Q: What does scalar-relativistic MP2 give for a single gas-phase pair of neutral Tc and I atoms (lowest electronic state found, relative to the separate atoms) (remark: not checked against measurements)?
A: The interaction energy (0.8 Å apart) is 643.6 eV, the interaction energy (0.9 Å apart) is 408.9 eV, the interaction energy (1 Å apart) is 267.4 eV, the interaction energy (1.1 Å apart) is 176.5 eV, the interaction energy (1.2 Å apart) is 116.1 eV and the interaction energy (1.3 Å apart) is 76.59 eV.

Task: estimate the scalar-relativistic LDA result for an isolated pair of neutral Be and Kr atoms (lowest electronic state found, relative to the separate atoms) (remark: not checked against measurements).
Answer: interaction energy (0.8 Å apart) 87.64 eV, interaction energy (0.9 Å apart) 59.22 eV, interaction energy (1 Å apart) 39.96 eV, interaction energy (1.1 Å apart) 26.83 eV, interaction energy (1.2 Å apart) 17.99 eV and interaction energy (1.3 Å apart) 12.11 eV

Task: estimate the scalar-relativistic MP2 result for an isolated pair of neutral Cs atoms (lowest electronic state found, relative to the separate atoms) (remark: not checked against measurements).
Answer: interaction energy (1.5 Å apart) 74.95 eV, interaction energy (1.6 Å apart) 56.30 eV, interaction energy (1.8 Å apart) 30.56 eV, interaction energy (2 Å apart) 16.86 eV, interaction energy (2.2 Å apart) 9.382 eV and interaction energy (2.4 Å apart) 5.238 eV

Task: estimate the scalar-relativistic LDA result for a single gas-phase pair of neutral Al and Cu atoms (lowest electronic state found, relative to the separate atoms) (remark: not checked against measurements).
Answer: interaction energy (1.1 Å apart) 32.30 eV, interaction energy (1.2 Å apart) 20.10 eV, interaction energy (1.3 Å apart) 12.37 eV, interaction energy (1.4 Å apart) 7.149 eV, interaction energy (1.5 Å apart) 3.618 eV and interaction energy (1.6 Å apart) 1.199 eV

Q: What does scalar-relativistic CCSD(T) give for a single gas-phase pair of neutral Au and Hg atoms (lowest electronic state found, relative to the separate atoms) (remark: not checked against measurements)?
A: The interaction energy (1.5 Å apart) is 45.99 eV, the interaction energy (1.6 Å apart) is 29.63 eV, the interaction energy (1.8 Å apart) is 11.69 eV, the interaction energy (2 Å apart) is 4.012 eV, the interaction energy (2.2 Å apart) is 0.906 eV and the interaction energy (2.4 Å apart) is -0.206 eV.

Q: What does scalar-relativistic r²SCAN give for a single gas-phase pair of neutral Ge and In atoms (lowest electronic state found, relative to the separate atoms) (remark: not checked against measurements; the basis may hold a barely bound electron too tightly)?
A: The interaction energy (0.45 Å apart) is 3227.0 eV.

Task: estimate the scalar-relativistic LDA result for a single gas-phase pair of neutral Zn and Ba atoms (lowest electronic state found, relative to the separate atoms) (remark: not checked against measurements).
Answer: interaction energy (2.2 Å apart) 2.272 eV, interaction energy (2.4 Å apart) 1.252 eV, interaction energy (2.6 Å apart) 0.614 eV, interaction energy (2.8 Å apart) 0.306 eV, interaction energy (3 Å apart) 0.089 eV and interaction energy (3.25 Å apart) -0.136 eV

Task: estimate the scalar-relativistic MP2 result for a single gas-phase pair of neutral Si and P atoms (lowest electronic state found, relative to the separate atoms) (remark: not checked against measurements).
Answer: interaction energy (0.9 Å apart) 83.41 eV, interaction energy (1 Å apart) 56.56 eV, interaction energy (1.1 Å apart) 37.97 eV, interaction energy (1.2 Å apart) 24.41 eV, interaction energy (1.3 Å apart) 14.54 eV and interaction energy (1.4 Å apart) 7.591 eV

Q: What does scalar-relativistic LDA give for an isolated pair of neutral Pd and In atoms (lowest electronic state found, relative to the separate atoms) (remark: not checked against measurements)?
A: The interaction energy (0.35 Å apart) is 8687.9 eV, the interaction energy (0.4 Å apart) is 5975.2 eV, the interaction energy (0.45 Å apart) is 4305.1 eV, the interaction energy (0.5 Å apart) is 3198.8 eV, the interaction energy (0.6 Å apart) is 1821.8 eV and the interaction energy (0.7 Å apart) is 1038.2 eV.

Q: What does scalar-relativistic CCSD(T) give for an isolated pair of neutral Si and W atoms (lowest electronic state found, relative to the separate atoms) (remark: not checked against measurements; lacks spin-orbit coupling, which matters here)?
A: The interaction energy (0.9 Å apart) is 186.6 eV, the interaction energy (1 Å apart) is 118.5 eV, the interaction energy (1.1 Å apart) is 75.15 eV, the interaction energy (1.3 Å apart) is 30.40 eV, the interaction energy (1.4 Å apart) is 18.76 eV and the interaction energy (1.5 Å apart) is 11.11 eV.

Task: estimate the scalar-relativistic ωB97M-V result for a single gas-phase pair of neutral Ne and Na atoms (lowest electronic state found, relative to the separate atoms) (remark: not checked against measurements).
Answer: interaction energy (2.4 Å apart) 0.169 eV, interaction energy (2.6 Å apart) 0.122 eV and interaction energy (2.8 Å apart) 0.090 eV

Task: estimate the scalar-relativistic Hartree-Fock result for a single gas-phase pair of neutral Mo and Pb atoms (lowest electronic state found, relative to the separate atoms) (remark: not checked against measurements).
Answer: interaction energy (0.4 Å apart) 7869.0 eV, interaction energy (0.45 Å apart) 5498.6 eV, interaction energy (0.5 Å apart) 3946.0 eV, interaction energy (0.6 Å apart) 2186.9 eV, interaction energy (0.7 Å apart) 1280.9 eV and interaction energy (0.8 Å apart) 764.3 eV

Task: estimate the scalar-relativistic CCSD(T) result for a single gas-phase pair of neutral K and Ca atoms (lowest electronic state found, relative to the separate atoms) (remark: not checked against measurements).
Answer: interaction energy (0.5 Å apart) 866.1 eV, interaction energy (0.6 Å apart) 529.9 eV, interaction energy (0.7 Å apart) 341.1 eV, interaction energy (0.8 Å apart) 216.1 eV, interaction energy (0.9 Å apart) 139.4 eV and interaction energy (1 Å apart) 95.66 eV

Task: estimate the scalar-relativistic r²SCAN result for an isolated pair of neutral B and Ne atoms (lowest electronic state found, relative to the separate atoms) (remark: not checked against measurements).
Answer: interaction energy (1.2 Å apart) 4.507 eV, interaction energy (1.3 Å apart) 3.235 eV, interaction energy (1.4 Å apart) 2.399 eV, interaction energy (1.5 Å apart) 1.811 eV, interaction energy (1.6 Å apart) 1.372 eV and interaction energy (1.8 Å apart) 0.768 eV

Task: estimate the scalar-relativistic PBE0 result for an isolated pair of neutral Si and Os atoms (lowest electronic state found, relative to the separate atoms) (remark: not checked against measurements; lacks spin-orbit coupling, which matters here).
Answer: interaction energy (1.5 Å apart) 8.056 eV, interaction energy (1.6 Å apart) 3.039 eV, interaction energy (1.8 Å apart) -2.319 eV and interaction energy (2 Å apart) -4.122 eV

Q: What does scalar-relativistic PBE0 give for a single gas-phase pair of neutral Xe and Lu atoms (lowest electronic state found, relative to the separate atoms) (remark: not checked against measurements)?
A: The interaction energy (0.4 Å apart) is 8298.9 eV, the interaction energy (0.45 Å apart) is 5707.9 eV, the interaction energy (0.5 Å apart) is 4056.0 eV, the interaction energy (0.6 Å apart) is 2202.8 eV, the interaction energy (0.7 Å apart) is 1256.5 eV and the interaction energy (0.8 Å apart) is 744.2 eV.

Task: estimate the scalar-relativistic ωB97M-V result for a single gas-phase pair of neutral Be and Ga atoms (lowest electronic state found, relative to the separate atoms) (remark: not checked against measurements).
Answer: interaction energy (0.1 Å apart) 8755.0 eV, interaction energy (0.125 Å apart) 6091.3 eV, interaction energy (0.15 Å apart) 4422.5 eV, interaction energy (0.2 Å apart) 2517.2 eV, interaction energy (0.25 Å apart) 1548.7 eV and interaction energy (0.3 Å apart) 1019.1 eV

Task: estimate the scalar-relativistic ωB97M-V result for a single gas-phase pair of neutral F and Cr atoms (lowest electronic state found, relative to the separate atoms) (remark: not checked against measurements).
Answer: interaction energy (1.5 Å apart) -3.396 eV

Task: estimate the scalar-relativistic Hartree-Fock result for an isolated pair of neutral Ne and Rb atoms (lowest electronic state found, relative to the separate atoms) (remark: not checked against measurements).
Answer: interaction energy (0.2 Å apart) 7147.8 eV, interaction energy (0.25 Å apart) 4517.8 eV, interaction energy (0.3 Å apart) 2968.7 eV, interaction energy (0.35 Å apart) 2023.1 eV, interaction energy (0.4 Å apart) 1429.0 eV and interaction energy (0.45 Å apart) 1044.5 eV

Q: What does scalar-relativistic r²SCAN give for a single gas-phase pair of neutral Y and Mo atoms (lowest electronic state found, relative to the separate atoms) (remark: not checked against measurements)?
A: The interaction energy (0.7 Å apart) is 805.1 eV, the interaction energy (0.8 Å apart) is 499.3 eV, the interaction energy (0.9 Å apart) is 309.7 eV, the interaction energy (1 Å apart) is 192.3 eV, the interaction energy (1.1 Å apart) is 119.7 eV and the interaction energy (1.2 Å apart) is 74.83 eV.

Q: What does scalar-relativistic ωB97M-V give for a single gas-phase pair of neutral N and Zr atoms (lowest electronic state found, relative to the separate atoms) (remark: not checked against measurements)?
A: The interaction energy (0.15 Å apart) is 9283.2 eV, the interaction energy (0.2 Å apart) is 5435.6 eV, the interaction energy (0.25 Å apart) is 3498.6 eV, the interaction energy (0.3 Å apart) is 2313.5 eV, the interaction energy (0.35 Å apart) is 1577.3 eV and the interaction energy (0.4 Å apart) is 1109.5 eV.

Task: estimate the scalar-relativistic r²SCAN result for a single gas-phase pair of neutral Li and Br atoms (lowest electronic state found, relative to the separate atoms) (remark: not checked against measurements).
Answer: interaction energy (0.35 Å apart) 637.9 eV, interaction energy (0.4 Å apart) 470.3 eV, interaction energy (0.45 Å apart) 350.6 eV, interaction energy (0.5 Å apart) 262.5 eV, interaction energy (0.6 Å apart) 150.8 eV and interaction energy (0.7 Å apart) 91.27 eV

Task: estimate the scalar-relativistic LDA result for an isolated pair of neutral Sb and I atoms (lowest electronic state found, relative to the separate atoms) (remark: not checked against measurements).
Answer: interaction energy (0.35 Å apart) 9742.1 eV, interaction energy (0.4 Å apart) 6829.5 eV, interaction energy (0.45 Å apart) 4932.7 eV, interaction energy (0.5 Å apart) 3646.3 eV, interaction energy (0.6 Å apart) 2049.6 eV and interaction energy (0.7 Å apart) 1210.8 eV

Task: estimate the scalar-relativistic r²SCAN result for a single gas-phase pair of neutral Kr and Ag atoms (lowest electronic state found, relative to the separate atoms) (remark: not checked against measurements).
Answer: interaction energy (1.3 Å apart) 52.40 eV, interaction energy (1.4 Å apart) 34.74 eV, interaction energy (1.5 Å apart) 23.10 eV, interaction energy (1.6 Å apart) 15.36 eV, interaction energy (1.8 Å apart) 6.782 eV and interaction energy (2 Å apart) 3.004 eV

Q: What does scalar-relativistic LDA give for a single gas-phase pair of neutral Ba and Ta atoms (lowest electronic state found, relative to the separate atoms) (remark: not checked against measurements)?
A: The interaction energy (0.9 Å apart) is 483.7 eV, the interaction energy (1 Å apart) is 307.0 eV and the interaction energy (1.1 Å apart) is 197.6 eV.

Q: What does scalar-relativistic Hartree-Fock give for a single gas-phase pair of neutral He and N atoms (lowest electronic state found, relative to the separate atoms) (remark: not checked against measurements)?
A: The interaction energy (1.2 Å apart) is 4.945 eV, the interaction energy (1.3 Å apart) is 3.756 eV, the interaction energy (1.4 Å apart) is 2.695 eV, the interaction energy (1.5 Å apart) is 1.918 eV, the interaction energy (1.6 Å apart) is 1.355 eV and the interaction energy (1.8 Å apart) is 0.665 eV.

Q: What does scalar-relativistic r²SCAN give for a single gas-phase pair of neutral Sn and Pt atoms (lowest electronic state found, relative to the separate atoms) (remark: not checked against measurements)?
A: The interaction energy (0.9 Å apart) is 492.5 eV and the interaction energy (1 Å apart) is 311.8 eV.

Q: What does scalar-relativistic PBE0 give for a single gas-phase pair of neutral Ne and Ta atoms (lowest electronic state found, relative to the separate atoms) (remark: not checked against measurements; lacks spin-orbit coupling, which matters here)?
A: The interaction energy (0.8 Å apart) is 193.1 eV, the interaction energy (0.9 Å apart) is 119.5 eV, the interaction energy (1 Å apart) is 76.22 eV, the interaction energy (1.1 Å apart) is 49.28 eV, the interaction energy (1.2 Å apart) is 32.03 eV and the interaction energy (1.3 Å apart) is 20.88 eV.

Task: estimate the scalar-relativistic r²SCAN result for an isolated pair of neutral Ar and Cs atoms (lowest electronic state found, relative to the separate atoms) (remark: not checked against measurements).
Answer: interaction energy (2 Å apart) 7.998 eV, interaction energy (2.2 Å apart) 4.279 eV, interaction energy (2.4 Å apart) 2.241 eV, interaction energy (2.6 Å apart) 1.150 eV, interaction energy (2.8 Å apart) 0.580 eV and interaction energy (3 Å apart) 0.291 eV

Task: estimate the scalar-relativistic r²SCAN result for an isolated pair of neutral Cr and Te atoms (lowest electronic state found, relative to the separate atoms) (remark: not checked against measurements).
Answer: interaction energy (2.2 Å apart) -1.860 eV

Q: What does scalar-relativistic LDA give for a single gas-phase pair of neutral Cl and Sb atoms (lowest electronic state found, relative to the separate atoms) (remark: not checked against measurements)?
A: The interaction energy (1.2 Å apart) is 64.06 eV, the interaction energy (1.3 Å apart) is 41.97 eV, the interaction energy (1.4 Å apart) is 26.50 eV, the interaction energy (1.5 Å apart) is 15.81 eV, the interaction energy (1.6 Å apart) is 8.540 eV and the interaction energy (1.8 Å apart) is 0.491 eV.

Task: estimate the scalar-relativistic ωB97M-V result for a single gas-phase pair of neutral He and Rb atoms (lowest electronic state found, relative to the separate atoms) (remark: not checked against measurements).
Answer: interaction energy (0.7 Å apart) 76.90 eV, interaction energy (0.8 Å apart) 51.29 eV, interaction energy (0.9 Å apart) 35.80 eV, interaction energy (1 Å apart) 25.66 eV, interaction energy (1.1 Å apart) 18.58 eV and interaction energy (1.2 Å apart) 13.45 eV